First-principles data

Formula  Space group  Theory  Magnetic moment [μB/atom]
Ca2AlMoO6  P21/c  r2SCAN+U  0.10